Calculated properties

DFT (r2SCAN) gives O at the (114)[1-10] Σ9 STGB of fcc Ir (0.8 solute atoms per nm²) (remark: this method missed its lab check; a lower structure may exist) a segregation energy at the most stable site, relative to the most stable site in bulk Ir (negative = bound) of -1.52 eV.